Simulation summary

PBEsol run on Pd4Au [Immm], (001) slab, 6.9 Å film finished: E_vac − E_F = 4.9 eV
HSE06 run on Ca2Au2Al, film, in (100) orientation,, about 15 Å thick (on the ordered crystal's own axes), with Hg for the outermost Au finished: E_vac − E_F = 2.7 eV
r2SCAN run on Au4CuGa [Cmmm], (010) slab, 10.9 Å film finished: E_vac − E_F = 4.9 eV
HSE06 run on MgRh2Si [Cmcm], (001) slab, 7.0 Å film finished: E_vac − E_F = 3.8 eV
HSE06 run on Mg8La, (110) film, about 14 Å thick ({100} on the underlying cubic axes), with Cd for the outermost Mg finished: E_vac − E_F = 3.7 eV
r2SCAN run on TiCu2 [P6/mmm], (10-10) slab, 7.3 Å film finished: E_vac − E_F = 4.8 eV
HSE06 run on Pt2Te [P6_3/mmc], (10-10) slab, 13.5 Å film finished: E_vac − E_F = 5.0 eV
HSE06 run on Ti3CuAl2 [P2/m], (001) slab, 20.5 Å film finished: E_vac − E_F = 4.2 eV
PBEsol run on Ti4WMn5 [P4/mmm], (101) slab, 11.6 Å film finished: E_vac − E_F = 3.8 eV
MS-PBEl run on Pt3Pd7 [C2/m], (100) slab, 6.9 Å film finished: E_vac − E_F = 4.7 eV
HSE06 run on Rh2ZnIn2 [P4/mbm], (100) surface, 6.5 Å film finished: E_vac − E_F = 4.2 eV
HSE12 run on Li, (0001) film, about 15 Å thick, with Mg for the outermost Li (remark: doubtful) finished: E_vac − E_F = 3.9 eV
r2SCAN run on Ta2Ge [I4/mcm], (101) surface, 4.0 Å film finished: E_vac − E_F = 4.3 eV
PBEsol run on CaFe2Si2 [I4/mmm], (101) surface, 10.8 Å film finished: E_vac − E_F = 4.5 eV
r²SCAN+SOC run on Ta3Al2C [P4_132], (001) slab, 7.0 Å film finished: E_vac − E_F = 4.0 eV
r²SCAN+SOC run on Pt2Pd3Cu [P4/mmm], (110) surface, 3.9 Å film finished: E_vac − E_F = 5.3 eV
LDA run on ZrNi2Si2 [I4/mmm], (100) slab, 11.2 Å film finished: E_vac − E_F = 4.8 eV
PBEsol run on Mg4Y3Cu2 [C2/m], (100) slab, 7.7 Å film finished: E_vac − E_F = 3.5 eV
LDA run on NbV2C2 [R-3m], (11-20) slab, 7.5 Å film finished: E_vac − E_F = 3.6 eV
vdW-DF-C09 run on V3PtN [C2/m], (110) slab, 10.6 Å film finished: E_vac − E_F = 3.6 eV
r²SCAN+SOC run on BaRh2Sn [P63/mmc], (10-10) surface, 7.9 Å film finished: E_vac − E_F = 3.1 eV
HSE06 run on Zr6SiSb2 [P-62m], (10-10) surface, 6.5 Å film finished: E_vac − E_F = 3.6 eV
SCAN+rVV10 run on MgHfIr2 [P4/mmm], (110) surface, 9.1 Å film finished: E_vac − E_F = 4.7 eV
r²SCAN+rVV10 run on CoAl6Ge2 [P-62m], (10-10) slab, 23.0 Å film finished: E_vac − E_F = 4.0 eV
r2SCAN run on ScRhGe [Pnma], (010) slab, 4.1 Å film finished: E_vac − E_F = 4.1 eV
r²SCAN+SOC run on LaAu2Ag2 [I4/mmm], (100) slab, 10.0 Å film finished: E_vac − E_F = 3.5 eV
PBEsol run on Hf2ZrC2N [P-3m1], (11-20) slab, 6.5 Å film finished: E_vac − E_F = 3.3 eV
WC run on Sc6Ag5Sn, film, in (001) orientation,, about 7 Å thick ({110} on the underlying cubic axes), with Cd for the outermost Ag finished: E_vac − E_F = 3.5 eV
HSE06 run on WPd3 [Pmmn], (100) slab, 6.8 Å film finished: E_vac − E_F = 5.0 eV
rev-vdW-DF2 run on YbNi2Ge2 [I4/mmm], (100) slab, 6.0 Å film finished: E_vac − E_F = 4.1 eV
r²SCAN+SOC run on La4Zn3Ga [R-3m], (11-20) slab, 13.1 Å film (remark: doubtful: the cell's symmetry or starting geometry may have kept it from a lower structure) finished: E_vac − E_F = 3.1 eV
SOGGA run on PtAl2, film, in (311) orientation,, about 7 Å thick, with In for the outermost Al finished: E_vac − E_F = 4.3 eV